DFT results

## Bi2Pb2Pd5CoSe4 [C2]
GGA-PBEsol results
E_f: -0.34 eV per atom

## Pd2NbYSe5 [P1]
r2SCAN+rVV10 results
E_f: -1.00 eV per atom

## PbO2 [P-3m1]
vdW-DF-cx results
E_f: -0.77 eV per atom
experiment: PbO2 (β, tetragonal, P42/mnm): formation enthalpy -276.6 kJ/mol (298 K)

## CoNi2S6 [Pnnm]
r2SCAN meta-GGA results
E_f: -0.41 eV per atom

## L12 Pt3Ni
r2SCAN meta-GGA results
net magnetic moment μ: 0.00 μB per atom

## beta-NaFeO2-type SnMgN2
HSEsol results
E_f: -0.45 eV per atom

## Pd3Mn2Ti5 (10-17) surface [R-3m]
r2SCAN meta-GGA results
remark: perhaps lowered by a distortion
surface formation energy: 1.70 J/m^2

## Sc2SeS2 [C2/m]
r2SCAN meta-GGA results
net magnetic moment μ: 0.00 μB per atom

## AlPS4 [I222]
HSE06 hybrid DFT results
calculated band gap Eg: 3.55 eV

## Zr4ThBa2N8 [I4/mmm]
r2SCAN meta-GGA results
net magnetic moment μ: 0.00 μB per atom

## Co2Zn [P-3m1], double counting: fixed, kelvin: 600
PBEsol+DMFT at 600 K with a fixed double counting results
relative DMFT spectral weight of the magnetic ions at the poorer gap edge (taken as 0 for no gap or a gap set by a wide band): 0.00 %

## VNb2N3 [P-3m1], start: r²SCAN
G0W0 from r2SCAN results
quasiparticle residue ZF at the Fermi surface in G₀W₀ starting from r2SCAN: 0.64
G0W0 band narrowing at the Fermi level (r2SCAN starting point): -5 %
occupied band width W_occ (G0W0 starting from r²SCAN): 8.78 eV

## Ba3Sm4O9 [R-3c]
r2SCANh results
remark: 4f levels left out
calculated smallest valence-to-conduction band separation at the same k-point: 5.04 eV
calculated electronic band gap Eg with SOC included: 4.94 eV

## FeTa2Te6 [P-1]
r2SCAN+rVV10 results
E_f: -0.27 eV per atom

## InAu2YSe5 [P-1]
r2SCAN+rVV10 results
ρ: 6.62 g/cc
signed distance to the hull of all other phases (positive above): 45 meV/atom
energy of cohesion: 3.92 eV per atom
DOS at EF: 0.06 per eV per atom

## MnHgTe [P4/nmm]
HSE06 hybrid DFT results
calculated band gap Eg: 0.39 eV